First-principles data

[r2SCAN] wurtzite GaN (space group P63mc), Sc on Ga's site next to interstitial N, charge +2, Cs symmetry, local vibrational mode: the highest of 3, mainly a stretch of N-N: isotopic shift in harmonic frequency on replacing the defect's ¹⁴N with ¹⁵N = -31.1 cm^-1, harmonic isotopic shift on substituting ¹⁵N for ¹⁴N at a site 1.18 Å from the defect's N = -31.0 cm^-1